Calculated properties

| Compound | Case | Functional | Remark | Result |
|---|---|---|---|---|
| O penetration TS at ZrSi2(021) (Si-terminated) | axes c < a < b, the most weakly bound atom of an adsorbed layer of 4.9 O atoms/nm² (3 per cell), with the others left on the surface, between its most stable site up to 2.58 Å deep and that 2.58 to 5.16 Å deep | rev-vdW-DF2 | - | maximum host-atom displacement induced by all O atoms in the cell 0.75 Å; elastic energy stored in the cell's host lattice by all its oxygen atoms 2.01 eV |
| the reaction AlH3(N(CH3)3)* → AlH2(N(CH3)3)* + H* on Al-terminated RuAl(100) precovered with 1.9 chd per nm² | 1.61 nm² cell, chd: 1,3-cyclohexadiene | harmonic transition-state theory on RPBE//rev-vdW-DF2 | may be too fast, as any rise to the separated fragments isn't counted | lg(k_fwd/s⁻¹) at 200 °C 5.7; lg(k_fwd/s⁻¹) at 300 °C 7.0; lg(k_fwd/s⁻¹) at 400 °C 8.0; common logarithm of the reaction probability per surface collision from the gas phase at 300 °C, layer blocking not included -1.8 |